{"compound": "MgZnO₂ (Pmc2₁) containing 6.6×10²⁰ cm⁻³ Mo dopants on Mg sites (Mo occupancy of 3.12% of the Mg sites)", "system": "ordered alloy, periodic array of neutral dopants, at the undoped r2SCAN lattice, site symmetry 1, no spin-orbit coupling", "method": "r2SCAN", "remark": "the same calculation in HSE06 missed its lab check; another form is close in energy, and other methods may prefer it", "m*_opt along a (rigid-band model of the undoped host at the same electron density) [mₑ]": 0.429, "m*_opt along b (rigid-band model of the undoped host at the same electron density) [mₑ]": 0.448, "c-axis optical effective mass of the undoped host at the same electron density in the rigid-band approximation [mₑ]": 0.439}